First-principles data

## m-O2Zr, pair made of Si incorporated on the Zr sublattice and La incorporated on the Zr sublattice, charge 0, spin 1/2, about C1 symmetry, nucleus: Zr with 7 O at 2.08 to 2.27 Å, 2.27 Å from the atom with the most spin
PBEsol on HSE06 geometries results
remark: a lower, rearranged state exists; the isotropic part is numerically unsure by about 3 MHz; the isotropic part lacks core polarization
isotropic ⁹¹Zr hyperfine coupling a: 8.28 MHz

## aqueous conversion of [Ga(C9H6NO)(H2O)4]²⁺ (octahedral, singlet, ligand bound by 1 phenolic O and 1 ring N) to [Ga(C9H7NO)(OH)(H2O)4]²⁺ (octahedral, singlet, ligand bound by 1 phenolic O, protonated at ring N), balanced by liquid water; ligand, in any protonation state: 8-hydroxyquinolinate
ωB97M-V/SMD//B3LYP-D4 with no outer waters results
remark: not checked against measurements
standard Gibbs energy change at 25 °C: 25.2 kJ/mol

## F/Si(100)-(2×1) (1 ML, one F per dimer atom), C atom (in C2H8NSi; bonded to 3 H and N; one of 2 alike) of reacted SiH3(NMe2) (split into C2H8FNSi (with F from the slab, with no bond to the surface) and H (on Si)), at a coverage of 0.85/nm²
r²SCAN ΔSCF on r²SCAN+rVV10 geometries results
remark: not checked against measurements; other products may be lower
core-level C 1s binding-energy shift (relative to C bonded to 3 H and N in gaseous SiH3(NMe2)): -0.14 eV
initial-state part of the C 1s shift (relative to C bonded to 3 H and N in gaseous SiH3(NMe2)): 0.97 eV
final-state (screening) part of the C 1s shift (relative to C bonded to 3 H and N in gaseous SiH3(NMe2)): -1.11 eV

## a-InGaZnO (In:Ga:Zn = 1:1:2), Zn atom (bonded to 4 O; 2.88 Å from the defect) at interstitial H (charge +1; as a hydroxyl; nearest metals In at 2.7 Å, In at 2.8 Å, Zn at 2.9 Å, Zn at 2.9 Å and Ga at 3.1 Å)
HSE06 on r²SCAN geometries results
remark: such values missed their lab check; a learned potential made the glass
quadrupole coupling C_Q of ⁶⁷Zn: 30.2 MHz